First-principles data

r2SCAN+rVV10 on rescaled rev-vdW-DF2 geometries predicts that Zr in place of one N atom in the top plane of the TiN(100) surface (Zr relaxes off the site) (remark: the same calculation in rev-vdW-DF2 missed its lab check on pure metals; metastable, as the impurity lies lower away from the site) has a substitution energy (Zr taken from solid Zr, N returned to gaseous NH3 minus 3/2 H2) of 5.18 eV and a segregation energy (from the like site 4.3 Å deep, negative if this site is favored) of -6.52 eV.
BEEF-vdW on rescaled rev-vdW-DF2 geometries predicts that Sn substituting for one Si atom at a depth of 1.6 Å in Ni/Si-terminated NiSi(010) (lattice constants ordered b < a < c) (remark: the same calculation in rev-vdW-DF2 missed its lab check on pure metals; metastable, as a structure with a displaced host atom lies lower) has a substitution energy (Sn taken from solid α-Sn, Si returned to solid Si) of 1.32 eV and a segregation energy (from the like site 5.0 Å deep, negative if this site is favored) of -0.07 eV.
rev-vdW-DF2 predicts that Sc on one Si site 5.1 Å below the Si-terminated C49-TiSi2(021) surface (axis setting a < c < b) (remark: this method missed its lab check on pure metals; the real surface would probably be partly covered by its own adatoms) has a substitution energy (Sc taken from solid Sc, Si returned to solid Si) of 1.32 eV.
DFT-r2SCAN gives zinc in place of an ruthenium atom in amorphous Ru46W28N26 (avg. over sites) (remark: not checked against measurements; a learned potential made the glass; only 2 sites gave a value) a substitution energy (against bulk Zn and bulk Ru) of 0.05 eV.